Co23B6 in Fm-3m, dilute Si solute / DFT (r2SCAN) (remark: it replaces Co) / heat of solution at saturation -0.01 eV / change of volume -1.6 Å³ per solute atom
perovskite-type SmRh₃B(111) surface, B-terminated, with SmRh₃ beneath and, on the other side, SmRh₃-terminated, with B beneath / DFT (r2SCAN) / mean surface energy 2.12 J/m² / mean tensile surface stress averaged over directions 1.9 N/m
cubic Hf3N4 in I-43d, O on N's site / r2SCAN with HSE06 band edges / transition level above valence band (+1/0) 1.94 eV / transition level below conduction band (+1/0) 0.00 eV
Sb₄O₅F₂ in P2₁/c, No. 14 / r2SCAN+rVV10 / computed layer band gap 3.83 eV / computed layer least direct gap 4.08 eV / computed layer band gap with spin-orbit coupling 3.81 eV